MgHg2F6 (space group P42/mnm)
functional: r2SCAN
computed bandgap energy: 2.24 eV

Li2YbGeOS3 (space group Cm)
functional: HSE06
computed bandgap energy: 2.38 eV

RbBe2CrF8 (space group R-3)
functional: HSE06
computed bandgap energy: 6.05 eV

Cu2CoFe3(PO4)6 (space group P1)
functional: r²SCAN+U
computed bandgap energy: 0.00 eV

SrAgScF6 (space group P-31c)
functional: HSE06
computed bandgap energy: 5.25 eV

Li5TcN4 (space group Pmmn)
functional: HSE06
computed bandgap energy: 3.34 eV

RbLiTiS3 (space group C2/c)
functional: HSE06
computed bandgap energy: 2.14 eV

BaPd4As3 (space group P4/mmm)
functional: r2SCAN
computed bandgap energy: 0.00 eV

TiV2Cl6 (space group C2/m)
functional: HSE06
computed bandgap energy: 2.73 eV

C20H28S4 (space group P-1)
functional: HSE06
computed bandgap energy: 2.23 eV

CaTi4O8 (space group P-1)
functional: HSE06
computed bandgap energy: 1.61 eV

K2LiZn3F12 (space group R-3m)
functional: HSE06
computed bandgap energy: 0.00 eV

NaFeAuI5 (space group C2/c)
functional: r²SCAN+U+rVV10
computed bandgap energy: 1.06 eV

LaFe3 (space group R-3m)
functional: r2SCAN
computed bandgap energy: 0.00 eV

Ho2Ti2O7 (space group Fd-3m)
functional: HSE06
remark: 4f levels left out
computed bandgap energy: 4.48 eV

C14H9Cu2N5S2 (space group P21)
functional: HSE06
computed bandgap energy: 2.37 eV

KZnBP2O8 (space group C2/c)
functional: HSE06
computed bandgap energy: 6.85 eV

NaCdP (space group Pnma)
functional: HSE06
computed bandgap energy: 0.86 eV

KNaAmNbO5 (space group P4/nmm)
functional: r2SCAN
computed bandgap energy: 1.03 eV

La3AlO6 (space group Cmc21)
functional: HSE06
computed bandgap energy: 5.80 eV

ordered Sn0.75Ge0.25Te (space group R3m)
functional: GW (G₀W₀@HSE06)
computed bandgap energy: 0.40 eV

BaCaCdBr6 (space group P-31c)
functional: r²SCAN+rVV10
computed bandgap energy: 4.20 eV

Al4Cr2O9 (space group P-3c1)
functional: r²SCAN+U
computed bandgap energy: 3.87 eV

KZnPuSe3 (space group Cmcm)
functional: r²SCAN+rVV10
computed bandgap energy: 0.55 eV

La4CSeS2 (space group P2/m)
functional: HSE06
computed bandgap energy: 0.00 eV

Ag2S2O7 (space group C2/m)
functional: HSE06
computed bandgap energy: 4.08 eV

Ba2PoF8 (space group Imm2)
functional: HSE06
computed bandgap energy: 6.38 eV

RbBiMgTe3 (space group P21/m)
functional: HSE06
computed bandgap energy: 1.94 eV

Ca2Sn3O8 (space group C2/m)
functional: GW (G₀W₀@r²SCAN)
computed bandgap energy: 4.98 eV

Ba2SiAsP (space group Pmmn)
functional: HSE06
computed bandgap energy: 0.00 eV

La2I5 (space group P21/m)
functional: HSE06
computed bandgap energy: 0.71 eV

LiCe2Cl6 (space group P21/c)
functional: r²SCAN+U
computed bandgap energy: 0.00 eV